Calculated properties

Crystal & Symmetry & System & Method & Remark & Result \\
\hline
CaZr$_{4}$Zn$_{5}$ & No. 123 & (101)-oriented surface, 9.9 Å film & r2SCAN & - & mean distance to the nearest neighbour 2.841 Å; distance between the film's outermost nuclei 9.191 Å; shortest distance between two atoms 2.741 Å \\
Sr$_{2}$Rh$_{4}$Sn$_{3}$Sb & No. 115 & neutral point defect Sb$_{Rh}$ (site 2 of 3), 30-atom cell, from the pure elements & r2SCAN+SOC & doubtful: it includes the strain energy of another functional's geometry & formation energy 1.3 eV \\
Au$_{2}$CuSn$_{4}$ & No. 12 & (001)-oriented surface, 11.7 Å film & PBEsol & - & work function 4.4 eV \\
Ti$_{6}$InBi & No. 38 & neutral point defect In$_{Ti}$ (site 4 of 4), 32-atom cell & mBEEF & - & density of states within about 0.4 eV of the Fermi level 1.130 states/eV per atom \\
NiCu$_{3}$ & No. 139 & neutral point defect Cu$_{Ni}$, 32-atom cell, Cu-rich & HSE06 & doubtful: it includes the strain energy of another functional's geometry & formation energy 0.1 eV \\
La$_{5}$Ni$_{2}$Al & No. 69 & point defect Fe$_{Ni}$, 1 in 8 & r2SCAN & doubtful: a missing or small moment may come from starting with too little spin, or none & substitution energy 1.5 eV \\
Y2Sc3GaN6 & C2/m & (100) surface, 6.9 Å film & vdW-DF-cx & doubtful: it includes the strain energy of another functional's geometry & surface energy 1.2 J/m² \\
1T-platinum diselenide & No. 164 & neutral point defect N$_{i}$, 27-atom cell & HSE06+D3(BJ) & - & density of states within about 0.4 eV of the Fermi level 0.160 states/eV per atom \\
MgY2Sc & P4/mmm & (110) surface, 5.0 Å film & PET-MAD-S 1.6 (machine-learned potential) & - & surface energy 1.0 J/m² \\
LaRu$_{2}$GeP & No. 107 & neutral point defect La$_{i}$, 25-atom cell, from the pure elements & PET-OMat-S (machine-learned potential) & - & formation energy 6.1 eV \\
ScCo$_{4}$Sn$_{2}$Ge$_{4}$ & No. 121 & (001)-oriented surface, 12.4 Å film & PBEsol & - & work function 4.9 eV \\
spinel Lu$_{2}$FeS$_{4}$ & - & point defect Se$_{S}$, 1 in 16 & PBEsol & - & density of states within about 0.4 eV of the Fermi level 0.483 states/eV per atom; spin polarisation near the Fermi level -97.81 %; net spin moment of the cell 16.01 μB; largest spin moment on one atom 3.231 μB \\
Ag$_{5}$Cu$_{2}$ & No. 139 & point defect Au$_{Ag}$ (site 3 of 3), 1 in 25 & r2SCAN+D4 & - & density of states within about 0.4 eV of the Fermi level 0.269 states/eV per atom \\
HfTaN & No. 129 & (100)-oriented surface, 4.9 Å film & vdW-DF-cx & - & work function 2.9 eV \\
yttrium monosulfide & - & (001)-oriented slab, about 11 Å thick & PBEsol+SOC & - & calculated band gap 0.0 eV \\
Y$_{3}$TaPt$_{12}$ & No. 123 & neutral point defect v$_{Y}$ (site 1 of 2), 32-atom cell, from the pure elements & PET-OMAD-S (machine-learned potential) & - & formation energy 5.5 eV \\